## a-Sr0.2Ti0.2O0.6, interstitial copper atom, mean of the individual site values
HSE06 results
remark: this method missed its lab check; a learned potential made the glass; only 3 of 6 sites gave a value; often inside a band
vertical level above valence band (charge +2 to +3): -0.49 eV
vertical level below conduction band (charge +2 to +3): 5.36 eV

## amorphous HfAl2O5, interstitial O, mean over sites
HSE06 results
remark: this method missed its lab check; a learned potential made the glass; only 2 of 6 sites gave a value
vertical level above valence band (charge -2 to -1): 0.46 eV
vertical level below conduction band (charge -2 to -1): 5.25 eV